Computed values

Calculations on the fragmentation of an isolated RuH2(CO)3 molecule into RuH2(CO)2⁻ and CO upon electron attachment with ωB97M-V//ωB97X-D3(BJ) (remark: not checked against measurements) yield a thermochemical threshold energy at 0 K of 0.07 eV.

With r2SCAN-D4//ωB97X-D3(BJ), we obtain for the polar dissociation of an isolated TiH3 molecule by electron impact to isomerized TiH2⁺ and H⁻ (remark: not checked against measurements) a thermochemical threshold energy at 0 K of 8.75 eV.

With CCSD(T)//ωB97X-D3(BJ), we obtain for the polar dissociation of an isolated MoH2F4 molecule by electron impact to isomerized MoHF4⁺ and H⁻ (remark: not checked against measurements; lacks the spin-orbit correction) a thermochemical threshold energy at 0 K of 10.23 eV.

With PBE0-D3(BJ)//ωB97X-D3(BJ), we obtain for the gas-phase dissociative ionization e⁻ + MoCl(NCMe)2 → Mo(NCMe)2⁺ + Cl + 2 e⁻ (NCMe: acetonitrile) (remark: not checked against measurements) a thermochemical threshold energy at 0 K of 8.31 eV.

With r2SCAN-D4//ωB97X-D3(BJ), we obtain for the gas-phase DEA channel Sr(allyl) + e⁻ → allyl⁻ + Sr (remark: not checked against measurements) a thermochemical threshold energy at 0 K of 1.44 eV.

With B2GP-PLYP-D3(BJ)//ωB97X-D3(BJ), we obtain for the gas-phase dissociative electron attachment e⁻ + Ta(SH)5 → Ta(SH)4 + SH⁻ (remark: not checked against measurements) a thermochemical threshold energy at 0 K of 0.51 eV.

Calculations on electron ionization of gaseous InCl(PH3) with neutral loss of InCl to leave PH3⁺ and 2 free electrons with r2SCAN-D4//ωB97X-D3(BJ) (remark: not checked against measurements) yield a thermochemical threshold energy at 0 K of 9.88 eV.

With ωB97M-V//ωB97X-D3(BJ), we obtain for the gas-phase dissociative ionization e⁻ + SeCl(OiPr) → Se(OiPr) + Cl⁺ + 2 e⁻ (remark: not checked against measurements) a thermochemical threshold energy at 0 K of 15.61 eV.

With ωB97M-V//ωB97X-D3(BJ), we obtain for electron-impact cracking of BH(OH) gas to B(OH)⁺ + H + 2e⁻ (remark: not checked against measurements) a thermochemical threshold energy at 0 K of 11.95 eV.

With PBE0-D3(BJ)//ωB97X-D3(BJ), we obtain for dissociative ionization of gaseous MoCl(NH2) to MoCl⁺ + NH2 + 2e⁻ by electron impact (remark: not checked against measurements) a thermochemical threshold energy at 0 K of 11.45 eV.

Calculations on the gas-phase dissociative ionization e⁻ + Hf(NMe2)(OH)3 → Hf(OH)3 + NMe2⁺ + 2 e⁻ with PBE0-D3(BJ)//ωB97X-D3(BJ) (remark: not checked against measurements; a ground state's spin is unsure; the ion is taken intact, though it has a lower isomer) yield a thermochemical threshold energy at 0 K of 12.50 eV.

With r2SCAN-D4//ωB97X-D3(BJ), we obtain for the gas-phase dissociative ionization e⁻ + BCl2(StBu) → BCl2 + StBu⁺ (rearranged) + 2 e⁻ (remark: not checked against measurements) a thermochemical threshold energy at 0 K of 10.43 eV.

With r2SCAN-D4//ωB97X-D3(BJ), we obtain for the gas-phase dissociative electron attachment e⁻ + As(iPr)Cl2 → As(iPr)Cl⁻ + Cl (remark: not checked against measurements) a thermochemical threshold energy at 0 K of 2.11 eV.

With PBE0-D3(BJ)//ωB97X-D3(BJ), we obtain for the gas-phase dissociative ionization e⁻ + SnCp2 → SnCp + Cp⁺ + 2 e⁻ (remark: not checked against measurements) a thermochemical threshold energy at 0 K of 10.95 eV.

With r2SCAN-D4//ωB97X-D3(BJ), we obtain for the gas-phase dissociative electron attachment e⁻ + GaMe2(NCO) → GaMe(NCO) + CH3⁻ (remark: not checked against measurements) a thermochemical threshold energy at 0 K of 3.08 eV.

With B2GP-PLYP-D3(BJ)//ωB97X-D3(BJ), we obtain for the gas-phase dissociative ionization e⁻ + Sn(OH)(OiPr) → Sn(OH)⁺ + OiPr + 2 e⁻ (remark: not checked against measurements) a thermochemical threshold energy at 0 K of 10.34 eV.

Calculations on the gas-phase dissociative ionization e⁻ + BCl2(OH2) → BCl(OH2)⁺ + Cl + 2 e⁻ with ωB97M-V//ωB97X-D3(BJ) (remark: not checked against measurements) yield a thermochemical threshold energy at 0 K of 11.00 eV.

Calculations on gas-phase negative ion formation via e⁻ + Sb(CF3)Cl2 → Sb(CF3)Cl + Cl⁻ with CCSD(T)//ωB97X-D3(BJ) (remark: not checked against measurements) yield a thermochemical threshold energy at 0 K of -0.20 eV.

Calculations on the gas-phase ion-pair formation e⁻ + InMe2(tBu) → InMe(tBu)⁺ + CH3⁻ + e⁻ with r2SCAN-D4//ωB97X-D3(BJ) (remark: not checked against measurements) yield a thermochemical threshold energy at 0 K of 8.17 eV.

Calculations on dissociative ionization of gaseous W(CO)2(PH3) to W(CO)2⁺ + PH3 + 2e⁻ by electron impact with PBE0-D3(BJ)//ωB97X-D3(BJ) (remark: not checked against measurements; a ground state's spin is unsure) yield a thermochemical threshold energy at 0 K of 9.45 eV.

Calculations on the gas-phase dipolar dissociation e⁻ + SrBr → Sr⁺ + Br⁻ + e⁻ with B2GP-PLYP-D3(BJ)//ωB97X-D3(BJ) (remark: not checked against measurements) yield a thermochemical threshold energy at 0 K of 6.15 eV.

Calculations on the gas-phase dissociative electron attachment e⁻ + HfCl2(OMe)2 → HfCl(OMe)2 + Cl⁻ with r2SCAN-D4//ωB97X-D3(BJ) (remark: not checked against measurements) yield a thermochemical threshold energy at 0 K of 1.75 eV.

Calculations on the gas-phase dissociative ionization e⁻ + RhMeF → RhF + CH3⁺ + 2 e⁻ with PBE0-D3(BJ)//ωB97X-D3(BJ) (remark: not checked against measurements) yield a thermochemical threshold energy at 0 K of 12.20 eV.

With ωB97M-V//ωB97X-D3(BJ), we obtain for the gas-phase dissociative ionization e⁻ + S(OH)2 → S(OH)⁺ + OH + 2 e⁻ (remark: not checked against measurements) a thermochemical threshold energy at 0 K of 12.60 eV.